Simulation summary

r²SCAN+SOC gives a (110)-oriented surface of Sc2RuPd in P4/mmm, tetragonal (6.8 Å film) a WF of 4.07 eV.

MS-PBEl gives a (10-10)-oriented surface of Mg3Y3PtPd2 in P-62m, hexagonal (12.6 Å film) a WF of 3.00 eV.

SCAN+rVV10 predicts that a (110)-oriented surface of YZr2Ga in Cmcm, orthorhombic (4.2 Å film) has a WF of 3.12 eV.

DFT-r2SCAN gives a (010)-oriented surface of Pt2B in Pnnm, orthorhombic (8.4 Å film) a WF of 5.04 eV.

DFT-HSE06 gives a film, in (100) orientation, of LaIrGeN (about 10 Å thick (on the ordered crystal's own axes)) a WF of 3.29 eV.

DFT-PBEsol predicts that the (001) surface of ZrAgAl in Cmcm (10.8 Å film) has a WF of 4.01 eV.

optB86b-vdW predicts that a film, in (001) orientation, of TiPdP (about 11 Å thick (on the ordered crystal's own axes)) has a WF of 4.06 eV.

DFT-HSE06 gives the (100) surface of SrCaNb2O6 in I-42m (5.6 Å film) a WF of 2.71 eV.

DFT-PBEsol gives a (010)-oriented surface of SrAgCrTe3 in P2_1/m, monoclinic (6.3 Å film) a WF of 3.94 eV.

DFT-PBEsol gives a (100)-oriented surface of Y2PdGe2 in P4/mbm, tetragonal (10.1 Å film) a WF of 3.32 eV.

DFT-PBEsol predicts that a film, in (010) orientation, of Mg3Ga2Al (about 7 Å thick ({001} on the underlying tetragonal axes), with Ag for the outermost Mg) (remark: doubtful) has a WF of 4.38 eV.

DFT-PBEsol gives a (11-20)-oriented surface of Ti2VC in P6_3/mmc, hexagonal (5.9 Å film) a WF of 3.25 eV.

DFT-r2SCAN gives a (100)-oriented surface of Fe2PdAl2B2 in Cmmm, orthorhombic (4.3 Å film) a WF of 4.49 eV.

DFT-HSE06 predicts that a film, in (001) orientation, of LaRuSn (about 10 Å thick (on the ordered crystal's own axes), with Y for the outermost La) has a WF of 3.28 eV.

DFT-HSE06 gives the (11-20) surface of BaPd2Au in R-3m (4.6 Å film) a WF of 3.66 eV.

DFT-r2SCAN predicts that a film, in (0001) orientation, of MnAu3 (about 9 Å thick, with Pd for the outermost Au) has a WF of 4.71 eV.

HSE12 predicts that a two-dimensional (2D) nanosheet of MoVS4 in Cm, monoclinic (1 layer) has a WF of 6.15 eV.

DFT-HSE06 predicts that a (111)-oriented surface of K2IrBr6 (potassium hexabromoiridate(IV)) in Fm-3m, cubic (11.7 Å film) (remark: doubtful: the cells may be in different spin or electronic states, so their differences needn't come from the stated change) has a WF of 6.56 eV.

r²SCAN+D3(BJ)-ATM predicts that a (001)-oriented surface of YCu4 in I4/mmm, tetragonal (8.9 Å film) has a WF of 3.47 eV.

optB88-vdW gives a film, in (001) orientation, of Cu3Sn (about 10 Å thick) a WF of 4.40 eV.

rVV10 gives a sheet of TaW2S3Se3 in Cm (3 layers) (remark: doubtful) a WF of 5.29 eV.

PBEsol+SOC gives a (100)-oriented surface of CeAgAs2 in P4/nmm, tetragonal (6.1 Å film) a WF of 3.94 eV.

DFT-HSE06 gives a (100)-oriented surface of Pt2Ni in I4/mmm, tetragonal (4.1 Å film) (remark: doubtful) a WF of 4.68 eV.

r²SCAN+D3(BJ) gives a (10-10)-oriented surface of Hf5In in P-62m, hexagonal (9.4 Å film) a WF of 3.22 eV.